DFT results

Calculations on an O atom (of a hydroxyl; neighbours Zn at 1.96 Å (which has 4 O), In at 2.12 Å (6 O); H at 0.990 Å; 0.99 Å from the defect) at interstitial H (charge -1; as a hydroxyl; nearest metals In at 2.5 Å, Zn at 2.5 Å, In at 2.6 Å, In at 2.7 Å and In at 3.0 Å) in amorphous In-Zn-O with In:Zn = 2:1 with LAK on r2SCAN geometries (remark: such values missed their lab check; a learned potential made the glass; it may ionize in a larger cell; metals trap two of the electrons, and in HSE06 such forms are almost never as stable as charge +1; the sign means little, as η is near 1) yield a C_Q (e²qQ/h) of ¹⁷O of -4.37 MHz and an electric-field-gradient (EFG) asymmetry η of 0.86. Calculations on an O atom (bonded to 1 In and 3 Zn; 2.83 Å from the defect) at an O vacancy holding two H (charge 0; as two H on metals; the missing O was bonded to 1 In and 3 Zn; nearest metals Zn at 1.9 Å, Zn at 2.0 Å, In at 2.1 Å, Zn at 2.7 Å and Zn at 2.9 Å) in amorphous In-Zn oxide (In:Zn = 1:2) with HSE06 on r2SCAN geometries (remark: such values missed their lab check; a learned potential made the glass) yield a C_Q (e²qQ/h) of ¹⁷O of -1.85 MHz. With DFT (r2SCAN), we obtain for an O atom (bonded to 4 Zn at 1.93 to 2.05 Å) in amorphous Ga-Zn-O with Ga:Zn = 1:5 (defect-free quenched configuration #5) (remark: such values missed their lab check; a learned potential made the glass) a C_Q (e²qQ/h) of ¹⁷O of 2.79 MHz and an electric-field-gradient (EFG) asymmetry η of 0.77. Calculations on an O atom (bonded to 1 In, 2 Ga and 1 Zn; 2.37 Å from the defect) at an O vacancy holding two H (charge 0; as two H on metals; the missing O was bonded to 2 Ga and 2 Zn; nearest metals Zn at 1.9 Å, Ga at 2.0 Å, Ga at 2.1 Å, Zn at 2.4 Å and Zn at 3.4 Å) in non-crystalline In–Ga–Zn oxide with [In]:[Ga]:[Zn] = 1:3:2 with HSE06 on r2SCAN geometries (remark: such values missed their lab check; a learned potential made the glass) yield a C_Q (e²qQ/h) of ¹⁷O of 3.51 MHz. Calculations on an O atom (bonded to 2 Ga and 1 Zn at 1.82 to 1.94 Å) in non-crystalline In–Ga–Zn oxide with [In]:[Ga]:[Zn] = 2:3:1 (defect-free quenched configuration #3) with DFT (r2SCAN) (remark: such values missed their lab check; a learned potential made the glass; the sign means little, as η is near 1) yield a C_Q (e²qQ/h) of ¹⁷O of -4.42 MHz and an electric-field-gradient (EFG) asymmetry η of 0.99. Calculations on an O atom (bonded to 3 Ga; to 1 In and 2 Ga without the defect; 3.00 Å from the defect) at an O vacancy (charge 0; the missing O was bonded to 3 Ga; nearest metals Ga at 1.5 Å, Ga at 1.5 Å, Ga at 2.4 Å, Ga at 3.0 Å and Ga at 3.0 Å) in amorphous In-Ga-O with In:Ga = 1:2 with LAK on r2SCAN geometries (remark: such values missed their lab check; a learned potential made the glass) yield a C_Q (e²qQ/h) of ¹⁷O of -5.14 MHz. Calculations on an O atom (bonded to 3 In; 2.82 Å from the defect) at an O vacancy (charge 0; the missing O was bonded to 2 In and 1 Ga; nearest metals In at 1.7 Å, Ga at 1.9 Å, In at 2.4 Å, In at 3.4 Å and In at 3.4 Å) in amorphous In-Ga oxide (In:Ga = 2:1) with DFT (r2SCAN) (remark: such values missed their lab check; a learned potential made the glass; it may ionize in a larger cell) yield a C_Q (e²qQ/h) of ¹⁷O of 4.99 MHz and an electric-field-gradient (EFG) asymmetry η of 0.46. Calculations on an O atom (bonded to 4 Zn; 3.94 Å from the defect) at an O vacancy (charge +2; the missing O was bonded to 1 Ga and 3 Zn; nearest metals Zn at 2.3 Å, Zn at 2.4 Å, Zn at 2.7 Å, Ga at 3.0 Å and Ga at 3.5 Å) in amorphous Ga-Zn-O with Ga:Zn = 1:2 with LAK on r2SCAN geometries (remark: such values missed their lab check; a learned potential made the glass) yield a C_Q (e²qQ/h) of ¹⁷O of -1.29 MHz. Calculations on an O atom (bonded to 2 In and 2 Zn at 1.97 to 2.15 Å) in non-crystalline In–Ga–Zn oxide with [In]:[Ga]:[Zn] = 2:1:3 (defect-free quenched configuration #7) with HSE06 on r2SCAN geometries (remark: such values missed their lab check; a learned potential made the glass) yield a C_Q (e²qQ/h) of ¹⁷O of 2.14 MHz. Calculations on an O atom (bonded to 2 In, 1 Ga and 1 Zn at 1.96 to 2.18 Å) in amorphous In-Ga-Zn oxide (In:Ga:Zn = 1:1:2) (defect-free, quenched sample 7) with DFT (r2SCAN) (remark: such values missed their lab check; a learned potential made the glass) yield a C_Q (e²qQ/h) of ¹⁷O of 3.22 MHz and an electric-field-gradient (EFG) asymmetry η of 0.12. With LAK on r2SCAN geometries, we obtain for an O atom (bonded to 1 In, 1 Ga and 2 Zn; 3.36 Å from the defect) at an O vacancy holding one H (charge +1; as H on metal; the missing O was bonded to 2 In and 2 Zn; nearest metals Zn at 1.9 Å, Zn at 2.0 Å, In at 2.2 Å, In at 2.4 Å and Ga at 3.3 Å) in non-crystalline In–Ga–Zn oxide with [In]:[Ga]:[Zn] = 5:1:3 (remark: such values missed their lab check; a learned potential made the glass) a C_Q (e²qQ/h) of ¹⁷O of -1.20 MHz. Calculations on an O atom (bonded to 2 In and 1 Ga; 3.50 Å from the defect) at interstitial H (charge +1; as a hydroxyl; nearest metals Ga at 2.6 Å, In at 2.7 Å, In at 2.8 Å, In at 2.9 Å and Zn at 3.3 Å) in amorphous In-Ga-Zn oxide (In:Ga:Zn = 5:1:6) with LAK on r2SCAN geometries (remark: such values missed their lab check; a learned potential made the glass) yield a C_Q (e²qQ/h) of ¹⁷O of 3.61 MHz. Calculations on an O atom (bonded to 3 Ga; to 2 Ga without the defect; 2.38 Å from the defect) at interstitial H (charge -1; as H on metal; nearest metals Ga at 1.5 Å, Ga at 2.2 Å, Ga at 2.7 Å, Ga at 2.8 Å and Ga at 2.9 Å) in a-Ga₂O₃ with HSE06 on r2SCAN geometries (remark: such values missed their lab check; a learned potential made the glass; usually not the lowest form at this charge) yield a C_Q (e²qQ/h) of ¹⁷O of 3.60 MHz. With LAK on r2SCAN geometries, we obtain for an O atom (bonded to 1 Ga and 2 Zn; 2.99 Å from the defect) at an O vacancy with one H 2.1 Å away (charge -1; as H on metal; the missing O was bonded to 1 Ga and 2 Zn; the metals nearest to the vacant site are Zn at 1.4 Å, Ga at 1.6 Å, Zn at 2.8 Å, Zn at 3.4 Å and Zn at 3.6 Å) in a-InGaZnO₄ (remark: such values missed their lab check; a learned potential made the glass; metals trap two of the electrons, and in HSE06 such forms are almost never as stable as charge +1) a C_Q (e²qQ/h) of ¹⁷O of 3.92 MHz. Calculations on an O atom (bonded to 3 Ga; 3.20 Å from the defect) at an O vacancy holding one H (charge -1; as H on metal; the missing O was bonded to 2 Ga and 2 Zn; nearest metals Zn at 1.6 Å, Ga at 1.8 Å, Ga at 2.1 Å, Zn at 2.2 Å and Ga at 3.2 Å) in amorphous Ga-Zn oxide (Ga:Zn = 5:1) with LAK on r2SCAN geometries (remark: such values missed their lab check; a learned potential made the glass; metals trap two of the electrons) yield a C_Q (e²qQ/h) of ¹⁷O of 5.29 MHz. With LAK on r2SCAN geometries, we obtain for an O atom (of a hydroxyl; neighbours Zn at 2.04 Å (which has 4 O), Zn at 2.06 Å (4 O), In at 2.47 Å (6 O); H at 0.989 Å; 0.99 Å from the defect) at interstitial H (charge +1; as a hydroxyl; nearest metals Zn at 2.4 Å, Zn at 2.4 Å, Zn at 2.5 Å, In at 2.7 Å and Zn at 2.7 Å) in amorphous In-Zn-O with In:Zn = 1:5 (remark: such values missed their lab check; a learned potential made the glass) a C_Q (e²qQ/h) of ¹⁷O of -4.46 MHz and an electric-field-gradient (EFG) asymmetry η of 0.44.